First-principles data

Calculations on Ag2NiF4 [Pbam] with r2SCAN+U yield a 1D u_rms(Ag) at 0 K of 0.047 Å, a 1D u_rms(Ni) at 0 K of 0.042 Å and a 1D u_rms(F) at 0 K of 0.065 Å.
Calculations on Ag2MgGeS4 [Pmn2_1] with r2SCAN meta-GGA yield a 1D u_rms(Ag) at 0 K of 0.055 Å, a 1D u_rms(Mg) at 0 K of 0.063 Å, a 1D u_rms(Ge) at 0 K of 0.043 Å and a 1D u_rms(S) at 0 K of 0.055 Å.
With r2SCAN meta-GGA, we obtain for OsTe2 [Pa-3] a 1D u_rms(Os) at 0 K of 0.026 Å and a 1D u_rms(Te) at 0 K of 0.030 Å.
With r2SCAN+U, we obtain for Ga4V2O9 [P-3c1] a 1D u_rms(Ga) at 0 K of 0.036 Å, a 1D u_rms(V) at 0 K of 0.037 Å and a 1D u_rms(O) at 0 K of 0.052 Å.
Calculations on MgTiRhGa [F-43m] with r2SCAN meta-GGA yield a 1D u_rms(Mg) at 0 K of 0.054 Å, a 1D u_rms(Ti) at 0 K of 0.042 Å, a 1D u_rms(Rh) at 0 K of 0.036 Å and a 1D u_rms(Ga) at 0 K of 0.041 Å.
Calculations on double perovskite Sr2DyRuO6 with r2SCAN meta-GGA yield a 1D u_rms(Sr) at 0 K of 0.042 Å, a 1D u_rms(Dy) at 0 K of 0.029 Å, a 1D u_rms(Ru) at 0 K of 0.029 Å and a 1D u_rms(O) at 0 K of 0.059 Å.
With r2SCAN+rVV10, we obtain for SrMg2Sb2 [P-3m1] a 1D u_rms(Sr) at 0 K of 0.045 Å, a 1D u_rms(Mg) at 0 K of 0.061 Å and a 1D u_rms(Sb) at 0 K of 0.039 Å.
Calculations on Ba2CuAsO [P21/m] with r2SCAN+rVV10 yield a 1D u_rms(Ba) at 0 K of 0.039 Å, a 1D u_rms(Cu) at 0 K of 0.047 Å, a 1D u_rms(As) at 0 K of 0.044 Å and a 1D u_rms(O) at 0 K of 0.069 Å.
Calculations on ordered AgIn0.5Ga0.5O2 [P-3m1] with r2SCAN meta-GGA yield a 1D u_rms(Ag) at 0 K of 0.043 Å, a 1D u_rms(In) at 0 K of 0.033 Å, a 1D u_rms(Ga) at 0 K of 0.038 Å and a 1D u_rms(O) at 0 K of 0.053 Å.
Calculations on LiSr2CoN2 [P42/mnm] with r2SCAN meta-GGA yield a 1D u_rms(Li) at 0 K of 0.091 Å, a 1D u_rms(Sr) at 0 K of 0.041 Å, a 1D u_rms(Co) at 0 K of 0.044 Å and a 1D u_rms(N) at 0 K of 0.062 Å.
Calculations on PbCu(SO4)(OH)2 [P2_1/m] with r2SCAN+rVV10 yield a 1D u_rms(Pb) at 0 K of 0.040 Å, a 1D u_rms(Cu) at 0 K of 0.044 Å, a 1D u_rms(H) at 0 K of 0.126 Å, a 1D u_rms(S) at 0 K of 0.044 Å and a 1D u_rms(O) at 0 K of 0.064 Å.
With r2SCAN+U, we obtain for FeScTeO6 [P42nm] a 1D u_rms(Fe) at 0 K of 0.039 Å, a 1D u_rms(Sc) at 0 K of 0.040 Å, a 1D u_rms(Te) at 0 K of 0.027 Å and a 1D u_rms(O) at 0 K of 0.054 Å.
With r2SCAN+U, we obtain for AgMgCrF6 [P-31c] a 1D u_rms(Ag) at 0 K of 0.047 Å, a 1D u_rms(Mg) at 0 K of 0.054 Å, a 1D u_rms(Cr) at 0 K of 0.043 Å and a 1D u_rms(F) at 0 K of 0.065 Å.
With r2SCAN meta-GGA, we obtain for ordered CoGa0.2Al0.8 [P4/mmm] a 1D u_rms(Co) at 0 K of 0.037 Å, a 1D u_rms(Ga) at 0 K of 0.037 Å and a 1D u_rms(Al) at 0 K of 0.045 Å.
With r2SCAN meta-GGA, we obtain for CaRuO4 [P-1] a 1D u_rms(Ca) at 0 K of 0.050 Å, a 1D u_rms(Ru) at 0 K of 0.035 Å and a 1D u_rms(O) at 0 K of 0.060 Å.
Calculations on LiFePO4 [Pnma] with r2SCAN+U yield a 1D u_rms(Li) at 0 K of 0.093 Å, a 1D u_rms(Fe) at 0 K of 0.042 Å, a 1D u_rms(P) at 0 K of 0.040 Å and a 1D u_rms(O) at 0 K of 0.057 Å.
With r2SCAN+rVV10, we obtain for SrInAlTe4 [P4/nbm] a 1D u_rms(Sr) at 0 K of 0.050 Å, a 1D u_rms(In) at 0 K of 0.043 Å, a 1D u_rms(Al) at 0 K of 0.055 Å and a 1D u_rms(Te) at 0 K of 0.042 Å.
With r2SCAN+U, we obtain for Ba3Ti2MoO9 [C2/m] a 1D u_rms(Ba) at 0 K of 0.034 Å, a 1D u_rms(Ti) at 0 K of 0.041 Å, a 1D u_rms(Mo) at 0 K of 0.030 Å and a 1D u_rms(O) at 0 K of 0.057 Å.
Calculations on SrSiN2 [P2_1/c] with r2SCAN meta-GGA yield a 1D u_rms(Sr) at 0 K of 0.042 Å, a 1D u_rms(Si) at 0 K of 0.041 Å and a 1D u_rms(N) at 0 K of 0.057 Å.
With r2SCAN+rVV10, we obtain for β-TcCl3 a 1D u_rms(Tc) at 0 K of 0.036 Å and a 1D u_rms(Cl) at 0 K of 0.053 Å.
With r2SCAN+rVV10, we obtain for Ba4In2Te2Se5 [P4/mbm] a 1D u_rms(Ba) at 0 K of 0.042 Å, a 1D u_rms(In) at 0 K of 0.041 Å, a 1D u_rms(Te) at 0 K of 0.043 Å and a 1D u_rms(Se) at 0 K of 0.047 Å.
With r2SCAN+rVV10, we obtain for Bi2SnTe4 [R-3m] a 1D u_rms(Bi) at 0 K of 0.039 Å, a 1D u_rms(Sn) at 0 K of 0.045 Å and a 1D u_rms(Te) at 0 K of 0.041 Å.
With r2SCAN+U, we obtain for Rb2CoF6 [Fm-3m] a 1D u_rms(Rb) at 0 K of 0.052 Å, a 1D u_rms(Co) at 0 K of 0.044 Å and a 1D u_rms(F) at 0 K of 0.070 Å.
With r2SCAN meta-GGA, we obtain for cuspidine-type Gd4Ga2O9 a 1D u_rms(Gd) at 0 K of 0.032 Å, a 1D u_rms(Ga) at 0 K of 0.036 Å and a 1D u_rms(O) at 0 K of 0.058 Å.